Calculated properties

formula & case & functional & remark & result \\
\hline
clean Si(111)-2×2 with adatoms & band of the Si-C stretch of CH3 bonded to Si (mixed with the wag of SiH2 bonded to C and Si; one mode per cell) at the reacting site after the step SiH3CH3(g) → SiH2CH3* + H* (at an adatom and the nearest rest atom (bare Si and bare Si)), lateral cell size 1.5 nm² & rev-vdW-DF2 & the product may have lower forms & average length of the stretching bonds 1.884 Å \\
α-cristobalite SiO2(101) with 4.9 single silanols per nm² & band of the Si-O stretch of OH bonded to Si (mixed with the motion of the slab's own bonds; 2 modes per cell) at the reacting site before the step Hf-O-H* + SiCl4 → Hf-O-SiCl3* + HCl (earlier: HfCl4 binds at O-H and loses Cl as HCl, then H2O replaces the grafted group's Cl with OH, releasing HCl (three times)), 1.6 nm² cell & r²SCAN+rVV10 & - & average length of the stretching bonds 1.615 Å; longitudinal Cartesian force constant between the bonded atoms 28.1 eV/Å²; contrib. of named motion to band 63 % \\
AlN(10-10), with one NH2 on each top Al and one H on each top N & band of the symmetric N-H stretch of weakly hydrogen-bonded NH2 bonded to Al (6 modes per cell), 0.9 nm² cell & DFT (PBEsol) & - & average length of the stretching bonds 1.029 Å \\
Ge(100)-(2×1)-H phase with all dimers doubly occupied as H–Ge–Ge–H & band of the Ge-H stretch of GeH bonded to three Ge (one mode per cell) at the reacting site after the step Ge-H* + HfCl4 → Ge-HfCl3* + HCl, lateral cell size 1.3 nm² & r²SCAN+rVV10 & the product may have lower forms & average length of the stretching bonds 1.545 Å; longitudinal Cartesian force constant between the bonded atoms 14.8 eV/Å² \\
clean Si0.75Ge0.25(001)-2×1 & band of the symmetric Si-H stretch of SiH2 bonded to Si (one mode per cell) at the reacting site after the step Si2H6(g) → Si2H5* + H* (at the two atoms of one dimer (bare Si and bare Si)), lateral cell size 2.4 nm² & DFT (PBEsol) & the product may have lower forms & average length of the stretching bonds 1.504 Å \\
β-Si3N4(0001) with 6.0 NH2 and 6.0 NH per nm² & band of the Hf-O stretch of O bonded to C and Hf (mixed with the torsion of NH2 bonded to Si; one mode per cell) at the reacting site after the step N-H* + Hf(MeCp)2Me(OMe) → N-Hf(MeCp)2(OMe)* + CH4, 1.5 nm² cell & DFT (PBEsol) & the product may have lower forms & average length of the stretching bonds 1.962 Å \\
HfO$_2$($\bar{1}$11) (monoclinic, clean surface) & band of the C-H stretch of CH3 bonded to N (the 3rd highest in wavenumber of 3 such; one mode per cell) at the reacting site after the step SiMe3(NMe2) → SiMe3* + NMe2*, lateral cell size 1.3 nm² & DFT (PBEsol) & the product may have lower forms & average length of the stretching bonds 1.134 Å \\
clean (0001) face of α-phase Al$_2$O$_3$ & band of the Al-O stretch of O bonded to two Al and Hf (mixed with the skeletal bend at Al bonded to six O; one mode per cell) at the reacting site after the step HfCl4 → HfCl3* + Cl*, lateral cell size 1.4 nm² & DFT (PBEsol) & the product may have lower forms & average length of the stretching bonds 1.788 Å \\